Relaxed structures from a DFT study of a Ga vacancy near the interface of SiO2 on the polar faces of Al0.25Ga0.75N

They can include metastable forms and reference structures, such as a clean host or a free molecule. Learned potentials proposed many of the starting structures, and made any amorphous part.

A periodic cell (Al20Ga58H6N75O73Si33, charge +3), relaxed in r2SCAN:
265
Lattice="11.4786 0 0 -0.4415 11.4701 0 0.8757 -0.6175 24.9292" pbc="T T T"
N 8.598 7.168 0.46
N 5.562 7.917 0.536
N 9.444 4.086 0.618
N 6.302 4.874 0.688
N 3.371 5.74 0.697
N 0.216 6.42 0.662
N 7.23 1.779 0.85
N 1.128 3.382 0.791
N 10.927 9.54 0.846
N 7.838 10.354 0.849
N 1.995 0.424 0.882
N 10.506 1.104 0.875
N 4.231 2.638 0.884
Ga 8.101 5.387 1.21
Ga 11.171 4.63 1.306
Al 5.137 6.257 1.298
Ga 10.359 7.706 1.251
Ga 7.241 8.503 1.268
N 4.507 10.75 1.329
Ga 9.073 2.317 1.352
Ga 2.905 3.922 1.39
Al 1.187 10.121 1.351
Al 9.596 10.835 1.417
Ga 6.869 -0.002 1.53
Ga 3.746 0.91 1.468
Al 0.684 1.657 1.452
Ga 6.003 3.162 1.476
Ga 1.887 6.63 1.482
N 3.799 9.909 1.958
N 11.248 4.697 3.244
N 8.114 5.46 3.199
N 5.087 6.276 3.226
N 10.348 7.731 3.21
N 7.245 8.519 3.226
N 4.17 9.365 3.194
N 1.174 9.995 3.227
N 0.717 1.66 3.306
N 9.061 2.408 3.297
N 2.893 4.031 3.315
N 2.037 7.014 3.305
N 9.531 10.805 3.289
N 6.893 0.134 3.423
N 3.801 0.925 3.382
N 5.99 3.235 3.386
Ga 10.403 1.136 3.943
Ga 9.461 4.212 3.915
Al 6.401 5.01 3.907
Al 3.381 5.758 3.941
Ga 0.171 6.474 3.941
Ga 8.579 7.23 3.893
Al 5.551 8.01 3.853
Al 2.409 8.774 3.936
Ga 10.84 9.511 3.898
Ga 2.011 0.36 3.956
Ga 7.317 1.942 4.015
Ga 4.213 2.73 4.005
Ga 1.11 3.454 3.957
Ga 7.773 10.281 3.977
Ga 4.707 11.188 4.085
N 5.465 8.071 5.747
N 6.385 5.006 5.8
N 3.301 5.777 5.814
N 8.58 7.266 5.84
N 2.472 8.758 5.817
N 10.838 9.528 5.828
N 1.996 0.361 5.865
N 10.382 1.132 5.866
N 7.256 1.878 5.931
N 4.179 2.69 5.918
N 1.059 3.468 5.874
N 9.505 4.231 5.856
N 0.239 6.465 5.868
N 7.696 10.329 5.909
N 4.661 11.046 5.968
Al 6.852 0.122 6.549
Ga 0.667 1.651 6.52
Ga 9.051 2.423 6.498
Ga 5.965 3.23 6.538
Ga 2.833 3.989 6.504
Al 11.238 4.707 6.488
Ga 8.14 5.482 6.536
Ga 5.078 6.277 6.527
Al 1.987 6.994 6.454
Ga 10.351 7.764 6.505
Ga 7.237 8.526 6.531
Al 4.203 9.274 6.502
Ga 1.109 10.052 6.51
Ga 9.504 10.803 6.501
Ga 3.744 0.888 6.552
N 1.972 6.976 8.334
N 6.814 0.129 8.424
N 0.697 1.598 8.447
N 9.029 2.402 8.404
N 2.849 3.943 8.419
N 11.229 4.682 8.361
N 10.326 7.785 8.436
N 4.229 9.248 8.392
N 9.494 10.784 8.421
N 3.716 0.911 8.477
N 5.913 3.253 8.474
N 8.082 5.46 8.481
N 5.108 6.269 8.505
N 7.181 8.496 8.482
N 1.115 10.113 8.451
Ga 10.357 1.12 9.029
Al 4.159 2.704 8.984
Ga 0.166 6.475 8.991
Ga 2.426 8.771 8.954
Al 2 0.388 9.11
Ga 7.258 1.933 9.074
Ga 1.072 3.409 9.095
Ga 9.463 4.184 9.064
Ga 3.319 5.71 9.071
Ga 8.562 7.252 9.146
Ga 10.827 9.551 9.133
Ga 7.711 10.296 9.052
Ga 4.606 11.062 9.078
Al 6.364 4.977 9.174
Al 5.468 8.024 9.193
N 4.11 2.754 10.806
N 10.33 1.131 10.923
N 0.191 6.494 10.914
N 2.395 8.697 10.865
N 2.022 0.403 11.048
N 7.281 1.931 11.017
N 1.02 3.319 11.032
N 9.461 4.117 10.966
N 3.236 5.741 11.04
N 7.728 10.299 10.961
N 6.337 4.956 11.132
N 8.571 7.25 11.082
N 10.862 9.586 11.12
N 4.556 11.037 11.052
Al 1.911 6.971 11.237
N 5.375 8.087 11.174
Ga 6.822 0.122 11.56
Ga 3.836 1.03 11.566
Al 0.577 1.544 11.626
Al 9.048 2.383 11.607
Ga 5.842 3.102 11.607
Ga 11.223 4.68 11.583
Ga 1.212 10.057 11.642
Ga 9.467 10.84 11.595
Ga 2.779 3.914 11.694
Ga 8.184 5.416 11.707
Ga 7.248 8.544 11.726
Al 3.971 9.342 11.678
Ga 10.364 7.748 11.795
Ga 4.992 6.23 11.862
O 5.04 1.967 13.034
O 2.591 9.705 13.115
O 11.711 0.923 13.229
H 2.832 3.846 13.213
O 6.932 -0.076 13.329
O 9.322 2.125 13.295
O 11.355 5.116 13.332
H 10.56 7.851 13.311
O 8.657 5.204 13.428
O 7.524 8.898 13.498
O 4.905 6.066 13.69
O 9.071 11.021 13.787
Si 10.291 1.06 14.009
Si 7.483 10.392 14.082
Si 10.042 5.198 14.252
Si 5.142 2.27 14.645
O 3.168 7.675 14.742
Si 2.917 9.259 14.693
O 6.317 3.404 14.795
O 4.334 10.016 14.821
Si 4.067 6.341 15.044
O 3.661 2.679 15.147
O 10.017 6.523 15.228
O 10.105 3.977 15.311
O 2.952 5.189 15.35
O 5.579 1.009 15.53
O 10.596 1.419 15.551
O 6.844 10.441 15.594
O 1.099 3.21 15.775
O 1.771 9.604 15.791
Si 5.285 10.905 15.779
Si 2.643 3.692 15.89
O 7.677 5.512 15.946
Si 11.014 2.913 16.085
Si 7.049 4.004 16.12
Si 8.85 6.602 16.324
O 4.972 6.544 16.422
O 8.461 8.189 16.546
O 10.734 9.579 16.58
O 8.05 2.922 16.807
Si 0.797 9.41 17.081
O 5.851 4.202 17.201
O 4.623 10.628 17.229
Si 9.316 9.32 17.326
O 2.964 3.645 17.463
O 10.546 2.972 17.654
Si 5.5 5.691 17.733
O 8.506 10.694 17.682
O 9.377 6.14 17.793
O 0.961 7.964 17.848
Si 8.99 2.89 18.139
O 1.119 10.61 18.153
O 6.829 6.205 18.578
Si 5.123 -0.309 18.737
Si 3.017 4.54 18.784
O 4.302 5.532 18.808
O 9.705 8.848 18.843
Si 8.259 0.004 18.922
O 1.705 5.503 18.858
O 6.686 -0.028 18.968
O 8.797 1.507 18.983
Si 8.349 5.708 18.969
O 4.299 1.047 19.052
O 8.509 4.097 19.126
Si 1.29 7.035 19.151
O 4.151 9.918 19.642
Si 1.338 -0.37 19.686
O 2.577 7.727 19.87
O 1.894 1.107 20.015
O 3.144 3.424 19.958
Si 3.358 1.833 20.131
O 10.799 10.971 20.099
O 11.532 6.935 20.223
Si 9.71 9.784 20.157
O 8.86 6.421 20.339
O 8.221 10.547 20.331
Si 3.003 9.155 20.456
O 1.687 10.061 20.646
Si 10.15 7.108 21.02
O 9.896 8.701 21.317
O 6.094 0.004 21.582
O 4.079 1.685 21.592
O 3.572 8.905 21.965
Ga 6.809 10.229 22.045
Si 5.289 1.07 22.468
O 10.202 6.509 22.571
O 6.2 8.643 22.765
O 11.523 4.277 23.241
O 5.53 4.724 23.192
O 1.755 7.256 23.157
Si 3.111 8.069 23.227
O 1.828 0.065 23.325
O 10.565 1.822 23.312
O 6.234 2.112 23.275
O 8.834 3.871 23.28
O 2.83 4.712 23.327
O 7.511 6.295 23.26
O 7.842 10.847 23.39
Ga 1.226 5.555 23.612
O 4.406 6.992 23.639
O 8.694 8.345 23.618
O 4.508 0.16 23.657
Si 10.302 3.356 23.719
Ga 7.044 3.797 23.652
Si 9.043 6.771 23.666
O 10.428 10.247 23.682
Ga 11.575 0.439 23.828
Si 4.211 5.252 23.849
Si 6.338 7.4 23.756
Si 8.925 9.868 24.031
Si 3.1 -0.464 24.098
O 2.865 9.279 24.401
H 2.044 2.798 24.696
H 8.046 1.104 24.756
H 5.243 2.014 24.791
H 11.75 8.991 24.752

A periodic cell (Al20Ga58H6N75O73Si33, charge +3), relaxed in r2SCAN:
265
Lattice="11.4786 0 0 -0.4415 11.4701 0 0.8757 -0.6175 24.9292" pbc="T T T"
N 2.134 8.841 0.293
N 8.554 7.245 0.526
N 9.436 4.222 0.646
N 6.279 4.976 0.719
N 3.384 5.832 0.674
N 0.208 6.475 0.676
N 1.909 0.448 0.823
N 7.237 1.962 0.786
N 1.105 3.46 0.816
N 5.431 8.29 0.811
N 7.896 10.454 0.8
N 10.439 1.217 0.879
N 4.173 2.775 0.872
N 10.781 9.619 0.861
Ga 1.98 7.156 1.163
Ga 10.397 7.755 1.233
Al 1.127 10.059 1.226
Ga 11.205 4.754 1.302
Ga 8.079 5.458 1.256
Ga 7.432 8.627 1.346
Ga 3.526 1.122 1.422
Al 0.635 1.731 1.425
Ga 9.089 2.477 1.358
Ga 2.832 4.115 1.37
Al 5.072 6.26 1.365
Al 9.615 10.949 1.434
Ga 7.127 0.226 1.454
Ga 5.945 3.254 1.466
N 4.847 9.369 1.543
N 4.672 9.243 2.799
N 8.105 5.479 3.238
N 2.057 7.044 3.208
N 10.372 7.753 3.213
N 1.172 10.026 3.174
N 6.876 0.143 3.299
N 3.786 0.882 3.268
N 0.703 1.678 3.289
N 9.035 2.44 3.304
N 2.882 4.041 3.311
N 11.234 4.707 3.254
N 5.095 6.232 3.258
N 7.322 8.527 3.261
N 9.514 10.856 3.298
N 5.972 3.23 3.372
Ga 1.974 0.349 3.91
Ga 10.394 1.182 3.942
Ga 1.102 3.472 3.939
Ga 9.464 4.237 3.928
Al 6.401 4.987 3.926
Al 3.335 5.786 3.904
Ga 0.219 6.475 3.873
Ga 8.642 7.223 3.921
Al 5.647 7.903 3.879
Ga 10.809 9.54 3.875
Ga 4.68 11.118 3.885
Ga 7.293 1.958 3.995
Ga 4.192 2.735 3.965
Al 2.148 8.7 3.974
Ga 7.773 10.306 3.975
N 5.477 8.053 5.739
N 1.988 0.364 5.824
N 6.381 4.991 5.809
N 3.291 5.776 5.797
N 0.244 6.471 5.838
N 2.454 8.758 5.794
N 10.831 9.537 5.812
N 4.651 11.012 5.812
N 10.374 1.143 5.862
N 7.242 1.862 5.9
N 4.168 2.668 5.874
N 1.052 3.469 5.862
N 9.496 4.232 5.866
N 8.586 7.265 5.857
N 7.684 10.337 5.889
Al 4.201 9.267 6.45
Al 6.821 0.11 6.502
Ga 3.746 0.861 6.492
Ga 0.666 1.659 6.505
Ga 9.037 2.422 6.49
Ga 5.95 3.212 6.522
Ga 2.828 3.981 6.479
Al 11.236 4.714 6.473
Ga 8.135 5.479 6.545
Ga 5.063 6.257 6.522
Al 1.979 6.973 6.453
Ga 10.366 7.763 6.496
Ga 7.243 8.525 6.531
Ga 1.091 10.074 6.508
Ga 9.496 10.814 6.49
N 11.224 4.681 8.35
N 1.967 6.973 8.327
N 4.219 9.243 8.347
N 6.791 0.117 8.382
N 3.713 0.893 8.426
N 0.691 1.59 8.431
N 9.012 2.394 8.393
N 2.847 3.932 8.398
N 10.325 7.783 8.43
N 1.108 10.109 8.44
N 9.482 10.779 8.407
N 5.902 3.239 8.454
N 8.073 5.455 8.483
N 5.099 6.26 8.495
N 7.174 8.493 8.473
Ga 2.422 8.767 8.946
Ga 10.348 1.115 9.016
Al 4.151 2.686 8.964
Ga 0.159 6.47 8.991
Ga 7.696 10.296 9.04
Al 1.998 0.385 9.095
Ga 7.241 1.917 9.059
Ga 1.066 3.403 9.08
Ga 9.456 4.176 9.053
Ga 3.31 5.698 9.062
Ga 8.557 7.248 9.143
Ga 10.818 9.548 9.131
Ga 4.593 11.051 9.061
Al 6.354 4.964 9.165
Al 5.457 8.018 9.175
N 4.104 2.732 10.787
N 10.319 1.121 10.906
N 0.185 6.486 10.913
N 2.389 8.691 10.862
N 7.716 10.292 10.95
N 2.018 0.396 11.035
N 7.267 1.915 11.003
N 1.01 3.308 11.017
N 9.453 4.106 10.952
N 3.225 5.727 11.027
N 4.546 11.023 11.032
N 6.327 4.936 11.117
N 8.562 7.243 11.078
N 10.855 9.581 11.115
Al 1.906 6.962 11.24
N 5.363 8.076 11.158
Ga 6.809 0.109 11.559
Ga 3.831 1.017 11.575
Al 0.565 1.531 11.615
Al 9.037 2.372 11.593
Ga 5.828 3.083 11.604
Ga 11.214 4.668 11.575
Ga 1.208 10.055 11.644
Ga 9.454 10.833 11.595
Ga 2.772 3.896 11.678
Ga 8.173 5.403 11.694
Ga 7.235 8.537 11.721
Al 3.964 9.334 11.679
Ga 4.984 6.212 11.847
Ga 10.356 7.74 11.793
O 5.008 1.922 13.032
O 2.6 9.718 13.127
O 11.687 0.89 13.21
H 2.831 3.815 13.195
O 6.9 -0.088 13.33
O 9.309 2.106 13.278
O 11.334 5.091 13.325
H 10.549 7.844 13.309
O 8.637 5.173 13.413
O 7.483 8.891 13.496
O 4.909 6.012 13.668
O 9.04 11.005 13.779
Si 10.271 1.038 13.999
Si 7.446 10.382 14.093
Si 10.019 5.169 14.245
O 3.14 7.621 14.642
Si 5.107 2.206 14.657
Si 2.907 9.211 14.701
O 6.296 3.33 14.792
O 4.331 9.932 14.894
Si 4.044 6.302 15.005
O 3.626 2.643 15.136
O 9.994 6.496 15.214
O 10.077 3.948 15.302
O 2.928 5.153 15.308
O 10.574 1.394 15.54
O 5.495 0.938 15.561
O 6.825 10.433 15.611
O 1.069 3.186 15.763
O 1.787 9.516 15.833
Si 2.615 3.667 15.876
O 7.656 5.489 15.923
Si 5.254 10.843 15.859
Si 10.986 2.888 16.082
Si 7.02 3.98 16.102
Si 8.832 6.579 16.316
O 4.935 6.531 16.385
O 8.484 8.178 16.547
O 10.781 9.549 16.647
O 8.018 2.904 16.801
O 5.811 4.192 17.165
Si 0.841 9.341 17.154
O 4.642 10.528 17.326
O 2.934 3.642 17.444
Si 9.344 9.29 17.352
O 10.509 2.943 17.648
Si 5.465 5.681 17.702
O 8.536 10.672 17.698
O 9.349 6.106 17.783
O 0.97 7.893 17.916
Si 8.953 2.872 18.135
O 1.215 10.521 18.23
O 6.799 6.192 18.537
Si 3.011 4.507 18.786
O 4.275 5.526 18.779
Si 8.276 -0.036 18.939
O 1.692 5.445 18.926
O 9.696 8.815 18.874
Si 4.7 10.993 18.87
O 8.742 1.489 18.977
Si 8.31 5.692 18.955
O 6.715 -0.183 19.053
O 8.472 4.079 19.121
O 4.331 0.897 19.156
Si 1.279 6.975 19.241
Si 1.437 -0.441 19.763
O 4.22 9.751 19.818
O 3.199 3.364 19.917
O 2.532 7.67 19.993
O 1.941 1.062 20.078
O 10.883 10.898 20.133
Si 3.409 1.787 20.172
Si 9.763 9.749 20.187
O 8.79 6.417 20.327
O 11.471 6.843 20.251
O 8.29 10.56 20.375
Si 3.05 9.024 20.691
O 1.797 10.054 20.771
Si 10.094 7.055 21.043
O 9.904 8.658 21.339
O 6.058 0.012 21.623
O 4.149 1.763 21.628
Ga 6.915 10.368 22.015
O 3.501 8.664 22.216
Si 5.315 1.103 22.527
O 10.035 6.441 22.58
O 6.295 8.864 22.868
O 5.431 4.378 23.131
O 1.334 7.406 23.133
O 11.532 4.316 23.254
O 2.843 4.947 23.298
O 8.391 -0.505 23.371
O 6.392 2 23.357
O 10.279 1.957 23.366
O 8.791 4.132 23.358
O 1.756 1.017 23.499
Si 2.529 8.417 23.523
Ga 1.198 5.663 23.617
O 7.387 6.467 23.619
O 4.794 6.826 23.59
O 8.847 8.428 23.636
O 1.872 9.932 23.62
O 10.514 10.437 23.588
O 4.401 0.3 23.706
Si 10.245 3.517 23.747
Ga 7.027 3.776 23.665
Si 8.991 6.832 23.733
Ga 11.463 0.695 23.805
Si 4.307 5.272 23.786
Si 6.184 7.587 23.773
Si 2.835 -0.068 23.966
Si 9.041 9.967 23.957
H 8.073 1.286 24.689
H 2.002 2.812 24.718
H 5.177 2.138 24.781
H 11.63 9.079 24.766

A periodic cell (Al20Ga58H6N75O73Si33, charge +4, net moment 1 μB), relaxed in r2SCAN:
265
Lattice="11.4786 0 0 -0.4415 11.4701 0 0.8757 -0.6175 24.9292" pbc="T T T"
N 8.594 7.169 0.461
N 5.556 7.917 0.549
N 9.443 4.088 0.626
N 6.301 4.873 0.697
N 3.37 5.738 0.705
N 0.215 6.42 0.67
N 1.127 3.383 0.8
N 1.994 0.424 0.886
N 10.505 1.105 0.881
N 7.23 1.78 0.857
N 4.232 2.638 0.891
N 10.926 9.539 0.85
N 7.836 10.353 0.852
Ga 8.1 5.388 1.21
Ga 11.171 4.631 1.31
Al 5.136 6.255 1.304
Ga 10.356 7.706 1.25
Ga 7.24 8.502 1.268
Al 1.186 10.12 1.35
N 4.508 10.749 1.337
Ga 9.074 2.318 1.354
Ga 2.904 3.921 1.394
Al 9.595 10.836 1.416
Ga 6.871 -0.001 1.532
Ga 3.744 0.91 1.468
Al 0.684 1.657 1.456
Ga 6.003 3.162 1.48
Ga 1.886 6.63 1.485
N 3.801 9.908 1.962
N 8.115 5.462 3.206
N 5.087 6.275 3.235
N 10.348 7.732 3.216
N 7.246 8.52 3.231
N 4.173 9.365 3.204
N 1.174 9.996 3.231
N 0.717 1.661 3.313
N 9.061 2.41 3.304
N 2.893 4.031 3.324
N 11.248 4.699 3.253
N 2.036 7.015 3.311
N 9.531 10.807 3.293
N 6.894 0.135 3.43
N 3.802 0.925 3.387
N 5.99 3.235 3.394
Al 5.55 8.012 3.85
Ga 10.402 1.137 3.942
Ga 9.461 4.214 3.915
Al 6.402 5.011 3.907
Al 3.381 5.759 3.942
Ga 0.173 6.476 3.941
Ga 8.579 7.232 3.891
Al 2.411 8.775 3.936
Ga 10.841 9.513 3.895
Ga 2.012 0.36 3.955
Ga 7.318 1.942 4.015
Ga 4.213 2.729 4.005
Ga 1.11 3.455 3.958
Ga 7.774 10.282 3.975
Ga 4.707 11.186 4.084
N 6.387 5.008 5.807
N 3.301 5.78 5.822
N 8.582 7.27 5.847
N 5.466 8.074 5.752
N 2.473 8.761 5.824
N 10.839 9.531 5.833
N 1.997 0.364 5.87
N 10.382 1.136 5.873
N 7.259 1.881 5.938
N 4.18 2.692 5.924
N 1.059 3.471 5.883
N 9.506 4.235 5.865
N 0.24 6.47 5.877
N 7.698 10.331 5.914
N 4.662 11.049 5.972
Al 6.853 0.124 6.546
Ga 3.746 0.889 6.549
Ga 0.668 1.652 6.515
Ga 9.052 2.427 6.496
Ga 5.967 3.231 6.533
Ga 2.836 3.991 6.498
Al 11.238 4.713 6.487
Ga 8.142 5.486 6.529
Ga 5.079 6.281 6.519
Al 1.988 6.999 6.453
Ga 10.353 7.769 6.501
Ga 7.238 8.529 6.525
Al 4.205 9.278 6.5
Ga 1.11 10.054 6.507
Ga 9.505 10.806 6.497
N 1.974 6.982 8.343
N 6.818 0.132 8.428
N 9.032 2.41 8.414
N 2.85 3.947 8.424
N 11.229 4.689 8.372
N 10.329 7.792 8.444
N 4.231 9.252 8.395
N 9.496 10.79 8.425
N 3.718 0.916 8.481
N 0.696 1.6 8.451
N 5.915 3.255 8.478
N 8.085 5.465 8.488
N 5.11 6.273 8.508
N 7.183 8.499 8.486
N 1.117 10.117 8.455
Ga 10.359 1.123 9.029
Al 4.162 2.706 8.977
Ga 0.17 6.484 8.989
Ga 2.429 8.781 8.953
Ga 7.715 10.301 9.047
Al 2.002 0.392 9.106
Ga 7.258 1.934 9.069
Ga 1.075 3.408 9.076
Ga 9.459 4.192 9.054
Ga 3.322 5.716 9.059
Ga 8.565 7.262 9.138
Ga 10.832 9.56 9.132
Ga 4.608 11.066 9.072
Al 6.363 4.98 9.162
Al 5.469 8.029 9.189
N 4.103 2.767 10.809
N 10.327 1.135 10.928
N 0.195 6.504 10.922
N 2.399 8.707 10.868
N 2.023 0.414 11.05
N 7.283 1.936 11.018
N 1.008 3.322 11.03
N 9.48 4.117 10.981
N 3.24 5.745 11.044
N 7.731 10.303 10.962
N 4.557 11.044 11.05
N 6.344 4.957 11.132
N 8.575 7.259 11.086
N 10.866 9.597 11.127
Al 1.918 6.986 11.236
N 5.375 8.091 11.18
Ga 6.818 0.125 11.559
Ga 3.835 1.031 11.567
Al 0.574 1.539 11.633
Al 9.043 2.375 11.623
Ga 5.846 3.103 11.609
Ga 11.242 4.699 11.58
Ga 9.463 10.843 11.61
Ga 2.784 3.928 11.657
Ga 8.167 5.446 11.689
Ga 7.24 8.56 11.73
Al 3.97 9.355 11.686
Ga 1.218 10.068 11.652
Ga 10.37 7.766 11.795
Ga 4.993 6.244 11.865
O 5.04 1.963 13.02
O 2.592 9.732 13.114
O 11.712 0.922 13.234
H 2.727 3.847 13.199
O 6.937 -0.069 13.326
O 9.333 2.135 13.308
O 11.369 5.095 13.337
H 10.548 7.85 13.316
O 8.703 5.143 13.398
O 7.522 8.904 13.501
O 4.91 6.029 13.684
O 9.07 11.026 13.785
Si 10.296 1.059 14.021
Si 7.479 10.399 14.09
Si 10.081 5.178 14.282
Si 5.14 2.265 14.634
O 3.171 7.666 14.678
Si 2.918 9.255 14.686
O 6.326 3.387 14.779
O 4.344 9.994 14.818
Si 4.056 6.335 15.029
O 3.652 2.701 15.099
O 9.998 6.528 15.197
O 10.127 3.974 15.338
O 2.927 5.191 15.323
O 5.547 1.001 15.521
O 10.599 1.412 15.563
O 6.838 10.453 15.596
O 1.105 3.197 15.792
O 1.778 9.58 15.788
Si 5.272 10.899 15.787
Si 2.644 3.696 15.887
O 7.68 5.509 15.878
Si 11.025 2.895 16.117
Si 7.05 4.001 16.105
Si 8.833 6.607 16.31
O 4.951 6.543 16.408
O 8.463 8.193 16.53
O 10.741 9.566 16.571
O 8.059 2.933 16.797
Si 0.802 9.397 17.084
O 5.851 4.213 17.175
O 4.604 10.623 17.228
Si 9.323 9.32 17.323
O 3 3.653 17.448
O 10.543 2.961 17.674
Si 5.493 5.696 17.722
O 8.516 10.696 17.672
O 9.366 6.119 17.763
O 0.961 7.948 17.845
Si 8.98 2.886 18.147
O 1.128 10.599 18.147
O 6.834 6.214 18.539
Si 5.121 -0.324 18.743
Si 3.026 4.535 18.783
O 1.71 5.492 18.843
O 4.31 5.531 18.808
O 9.705 8.838 18.835
Si 8.261 -0.009 18.921
O 6.688 -0.057 18.953
O 8.776 1.503 18.979
Si 8.345 5.708 18.957
O 4.308 1.038 19.059
O 8.496 4.098 19.122
Si 1.29 7.021 19.152
O 4.15 9.901 19.643
Si 1.343 -0.379 19.683
O 3.148 3.415 19.948
O 2.574 7.714 19.872
O 1.899 1.099 20.009
Si 3.362 1.824 20.135
O 10.803 10.964 20.084
O 11.529 6.913 20.217
Si 9.714 9.778 20.151
O 8.856 6.429 20.318
O 8.229 10.542 20.322
Si 3.001 9.142 20.46
O 1.686 10.05 20.644
Si 10.149 7.101 21.016
O 9.908 8.695 21.31
O 6.091 0.007 21.578
O 4.077 1.686 21.597
O 3.571 8.896 21.968
Ga 6.792 10.23 22.068
Si 5.287 1.07 22.471
O 10.185 6.498 22.563
O 6.188 8.65 22.79
O 11.521 4.277 23.247
O 5.527 4.715 23.198
O 1.754 7.253 23.165
Si 3.11 8.066 23.234
O 1.828 0.067 23.329
O 10.558 1.822 23.322
O 6.236 2.107 23.283
O 8.832 3.878 23.29
O 2.828 4.706 23.335
O 7.498 6.3 23.267
O 7.845 10.851 23.393
Ga 1.226 5.551 23.616
O 4.407 6.988 23.647
O 8.698 8.347 23.614
O 4.51 0.156 23.661
Si 10.3 3.358 23.725
Ga 7.042 3.793 23.656
Si 9.033 6.77 23.663
O 10.43 10.248 23.692
Ga 11.575 0.441 23.83
Si 6.322 7.398 23.769
Si 4.21 5.245 23.855
Si 8.925 9.867 24.032
Si 3.1 -0.464 24.101
O 2.865 9.278 24.406
H 2.044 2.798 24.704
H 8.047 1.105 24.762
H 5.245 2.014 24.797
H 11.748 8.991 24.756
